* MgK2Te2 [Ibam]: HSE06 calculated least direct gap 3.41 eV
* vanadia [P4/n]: HSEsol static permittivity 31 [experiment: V2O5 (Pmmn): static permittivity = 13.84]
* CsYZnTe3 [Cmcm]: r2SCAN, of the electrons alone, at long wavelengths birefringence 0.408, refractive index 2.463
* ZnIn2SnO6 [R3]: HSE06 calculated least direct gap 2.97 eV
* SmAgO2 [R-3m]: HSEsol electronic permittivity 4.30, lowest optical vibration at Γ 85 cm⁻¹, highest vibration at Γ, with the longitudinal shift 655 cm⁻¹
* Hg2ZnS3 [Cmc21]: a photodiode's simulation (drift-diffusion, with HSE06's gap and carriers and r2SCAN's spectrum) photodiode bandwidth 7.11 GHz, bandwidth-efficiency product 4.32 GHz, saturation current density 3188.2 A/cm², quantum efficiency at 940 nm 61 %
* Cr2PbSeO8 [Cmmm]: r2SCAN+U volume 11 Å³ per atom
* SmSbS [P4/nmm], (101) surface plane: r2SCAN surface energy 0.5 J/m²